compound, symmetry, system, theory, remark, axial hyperfine parameter b of ⁹¹Zr (defined by A∥ = a + 2b) [MHz]
baddeleyite (ZrO₂), -, "Pd on the Zr site, charge +2, spin 1, about C1 symmetry, nucleus: Zr with 7 O at 2.03 to 2.33 Å, 2.33 Å from the atom with the most spin", PBEsol on HSE06 geometries, "hardly checked against measurements for such a metal; a lower, rearranged state exists; the isotropic part lacks core polarization", -0.43
ZrHfO₄, No. 7, "pair made of Y on the Zr site and H in an interstitial position, polar orthorhombic phase, Hf and Zr in alternate (001) planes, charge -1, spin 1/2, about C1 symmetry, nucleus: Zr with 7 O at 2.05 to 2.25 Å, 3.53 Å from the atom with the most spin", DD-PBE0 on HSE06 geometries, "hardly checked against measurements for such a metal; this charge is never the stable one; the orbital term is left out, and may be large; the isotropic part lacks core polarization", 1.04